Computed values

compound & system & method & remark & result \\
\hline
aqueous [Al(OH)(H2O)4-OH2]²⁺ & prior to attack on the bond marked by the dash & B3LYP-D4/C-PCM & continuum solvation is poor at so high a charge & Al–O distance to the leaving group 1.950 Å \\
Al-O scission intermediate (Al$_{2}$O$_{3}$ model cluster: Al(OH)$_{2}$(H$_{2}$O)-OAl(OH)$_{2}$(H$_{2}$O), etching species: H$_{2}$PO$_{4}$⁻, solvent: water) & 3 further explicit waters, etchant at 1 mol/L, a path on which the metal first binds the new group; at this point: with the bond whole and a new group other than water on the metal & B3LYP-D4/C-PCM & - & Al–O distance to the leaving group 1.800 Å \\
third intermediate in the aqueous cleavage of the Al-O bond of Al(OH)2(H2O)-OSi(OH)3 (a cluster model of a silicate of Al) by oxalic acid & 3 further explicit waters, etchant at 1 mol/L, a path on which the metal first binds the new group; at this point: with the bond whole and a new group other than water on the metal & B3LYP-D4/C-PCM & - & Al–O distance to the leaving group 1.982 Å \\
gas-phase reaction Al(CH3CH(CH3)O)(CH3)2 + Si(OH)3(Si(OH)3) → Al(Si(OH)3)(CH3)2 + Si(OH)3(OCH(CH3)2) & second reactant: a molecular model of an oxygen vacancy, which is an Si-Si bond; surface modeled: silica & ωB97X-D3(BJ) & - & length of the reacting Al–O bond in the first reactant 1.70 Å; Al–O Mayer bond order in the first reactant (reacting bond) 1.14; Hirshfeld atomic charge on aluminum in reactant 1 0.61 e; bond length r(Si–Si) for the reacting bond of reactant 2 2.32 Å; MBO of the reacting Si–Si bond in reactant 2 0.88; Hirshfeld stockholder charge on the Si atom where the second reactant reacts 0.42 e \\
gaseous Al(OAc)3 & name: tris(acetato)aluminium & ωB97X-D3(BJ) & - & aluminum–oxygen distance (centre to ligand) 1.923 Å; smallest O–Al–O bond angle 68 °; largest O–Al–O bond angle 161 ° \\
third transition state in the aqueous cleavage of the Al-O bond of Al(OH)2(H2O)-OSi(OH)3 (a cluster model of a silicate of Al) by H3PO4 & 3 further explicit waters, etchant at 1 mol/L, a path on which the metal first binds the new group; at this point: 2 H transfers & B3LYP-D4/C-PCM & - & Al–O distance to the leaving group 1.906 Å; imaginary-mode frequency ν$_{i}$ (magnitude) 470 cm^-1 \\
TS2 structure on the Al–O cleavage pathway of Al(OH)$_{2}$(H$_{2}$O)-OAl(OH)$_{2}$(H$_{2}$O) (a molecular model of Al$_{2}$O$_{3}$) reacting with H$_{2}$SO$_{4}$ in water & 3 further explicit waters, etchant at 1 mol/L, its parts already together, a path on which the metal first binds the new group; at this point: Al-O breaks and 2 H transfers & B3LYP-D4/C-PCM & - & Al–O distance to the leaving group 2.203 Å; imaginary-mode frequency ν$_{i}$ (magnitude) 519 cm^-1 \\
TS2 structure on the Al–O cleavage pathway of Al(OH)F(H$_{2}$O)-OAl(OH)$_{2}$(H$_{2}$O) (a molecular model of Al$_{2}$O$_{3}$) reacting with H$_{3}$PO$_{4}$ in water & 3 further explicit waters, etchant at 1 mol/L, a path on which the metal first binds the new group; at this point: Al-O breaks and H transfer & B3LYP-D4/C-PCM & - & Al–O distance to the leaving group 2.562 Å; imaginary-mode frequency ν$_{i}$ (magnitude) 102 cm^-1 \\
gas-phase reaction Al(CH3CH(CH3)O)(CH3)2 + cyclo[OSiH2OSiH2OSiH2] → Al(OSiH2OSiH2OSiH2OCH(CH3)2)(CH3)2 & second reactant: a molecular model of a siloxane ring of three Si; surface modeled: silica & ωB97X-D3(BJ) & - & length of the reacting Al–O bond in the first reactant 1.70 Å; Al–O Mayer bond order in the first reactant (reacting bond) 1.14; Hirshfeld atomic charge on aluminum in reactant 1 0.61 e; d(Si–O) of the reacting bond in the second reactant 1.64 Å; Mayer bond index for the Si-O bond that reacts in the second reactant 1.11; Hirshfeld stockholder charge on the Si atom where the second reactant reacts 0.51 e \\
the gas-phase reaction Al(CH3CH(CH3)O)(CH3)2 + Si(O)(OSiH3)2 → Al(OSi(OSiH3)2(OCH(CH3)2))(CH3)2 & second reactant: a molecular model of a silanone, which is an Si=O; surface modeled: silica & ωB97X-D3(BJ) & - & length of the reacting Al–O bond in the first reactant 1.70 Å; Al–O Mayer bond order in the first reactant (reacting bond) 1.14; Hirshfeld atomic charge on aluminum in reactant 1 0.61 e \\
second transition state in the aqueous cleavage of the Al-O bond of Al(OH)2(H2O)-OSi(OH)3 (a cluster model of a silicate of Al) by NH2OH (by its O) & 3 further explicit waters, etchant at 1 mol/L, a path on which the metal first binds the new group; at this point: 2 H transfers & B3LYP-D4/C-PCM & - & Al–O distance to the leaving group 1.940 Å; imaginary-mode frequency ν$_{i}$ (magnitude) 302 cm^-1 \\
first transition state in the aqueous cleavage of the Al-O bond of [Al(OH)3-OSi(OH)3]⁻ (a cluster model of a silicate of Al) by H3PO4 & 3 further explicit waters, etchant at 1 mol/L, a path on which the metal first binds the new group; at this point: Al-O forms & B3LYP-D4/C-PCM & - & Al–O distance to the leaving group 1.741 Å; imaginary-mode frequency ν$_{i}$ (magnitude) 86 cm^-1; Al···O distance for the bond being formed 2.659 Å; attack angle relative to the bond to the leaving group 81 ° \\
product complex of the gas-phase ligand exchange Ir(hfac)(CO)2 + AlH3 → IrH(CO)2 + AlH2(hfac) & singlet; hfac: hexafluoroacetylacetonate & ωB97X-D3(BJ) & - & r_Al–O (bond formed during the reaction) 1.87 Å; bond order (Mayer) of the Al–O bond formed on going from reactants to products 1.32 \\
second transition state in the aqueous cleavage of the Al-O bond of [Al(OH)3-OSi(OH)3]⁻ (a cluster model of a silicate of Al) by H3PO4 & 3 further explicit waters, etchant at 1 mol/L, a path on which the metal first binds the new group; at this point: 2 H transfers & B3LYP-D4/C-PCM & - & Al–O distance to the leaving group 1.922 Å; imaginary-mode frequency ν$_{i}$ (magnitude) 269 cm^-1 \\
gas-phase reaction Al(CH3CH(CH3)O)(CH3)2 + Si(OOH)(OSiH3)3 → Al(OOSi(OSiH3)3)(CH3)2 + CH3CH(CH3)OH & second reactant: a molecular model of a hydroperoxide; surface modeled: silica & ωB97X-D3(BJ) & the new group bends back onto the metal, which a surface may not allow & interatomic distance R(Al-O) of the newly created bond in the first product 1.83 Å; MBO(Al–O) for the new bond in the first product 0.77; Hirshfeld stockholder charge on the first product's aluminum atom 0.51 e \\
second transition state for Al–O bond breaking in Al$_{2}$O$_{3}$ wet etching by aqueous F⁻ (cluster model AlF$_{2}$(H$_{2}$O)-OAl(OH)$_{2}$(H$_{2}$O)) & 3 further explicit waters, etchant at 1 mol/L, a path on which the metal first binds the new group; at this point: Al-O breaks & B3LYP-D4/C-PCM & - & Al–O distance to the leaving group 2.880 Å; imaginary-mode frequency ν$_{i}$ (magnitude) 86 cm^-1 \\
gas-phase reaction Al(CH3)3 + B(OH)(OSiH3)2 → Al(OB(OSiH3)2)(CH3)2 + CH4 & second reactant: a molecular model of boron's hydroxyl; surface modeled: silica & ωB97X-D3(BJ) & the new group bends back onto the metal, which a surface may not allow & interatomic distance R(Al-O) of the newly created bond in the first product 1.73 Å; MBO(Al–O) for the new bond in the first product 1.00; Hirshfeld stockholder charge on the first product's aluminum atom 0.57 e \\
gas-phase reaction Al(CH3CH(CH3)O)(CH3)2 + SiH(OSiH3)3 → Al(Si(OSiH3)3)(CH3)2 + CH3CH(CH3)OH & second reactant: a molecular model of a hydride; surface modeled: silica & ωB97X-D3(BJ) & - & length of the reacting Al–O bond in the first reactant 1.70 Å; Al–O Mayer bond order in the first reactant (reacting bond) 1.14; Hirshfeld atomic charge on aluminum in reactant 1 0.61 e; d(H–Si) of the reacting bond in the second reactant 1.47 Å; Mayer bond index for the H-Si bond that reacts in the second reactant 0.97 \\
an intermediate of the gas-phase reaction Al(CH3CH(CH3)O)(CH3)2 + Si(NH2)4 → Al(CH3)2(NH2) + Si(NH2)3(OCH(CH3)2) & singlet, with both the old and the new bonds; second reactant: a molecular model of an amino group; surface modeled: silicon nitride & ωB97X-D3(BJ) & - & aluminum–oxygen distance for the bond that the reaction cleaves 1.86 Å; Mayer bond order of the reaction's scissile Al–O bond 0.58; silicon–nitrogen distance for the bond that the reaction cleaves 2.03 Å; Mayer bond order of the reaction's scissile Si–N bond 0.70; r_Al–N (bond formed during the reaction) 1.91 Å; bond order (Mayer) of the Al–N bond formed on going from reactants to products 0.72 \\